Calculated properties

zinc-blende silicon carbide, substitutional Re impurity at the Si site (Re_Si), defect conc. 1E20/cm3, q = +1, 2 unpaired e⁻, excl. free-carrier scattering | r2SCAN + T-matrix and Boltzmann transport (remark: this method missed its lab check on dopants that give free carriers; the defect's scattering is probably a little low; leaves out scattering by the defect's spin or reorientation) | average inverse relaxation time for phonon-defect scattering at 2 THz 4.0 ns⁻¹ | average inverse relaxation time for phonon-defect scattering at 3 THz 83 ns⁻¹ | average inverse relaxation time for phonon-defect scattering at 4 THz 820 ns⁻¹ | average inverse relaxation time for phonon-defect scattering at 6 THz 85 ns⁻¹ | average inverse relaxation time for phonon-defect scattering at 8 THz 72 ns⁻¹ | average inverse relaxation time for phonon-defect scattering at 12 THz 78 ns⁻¹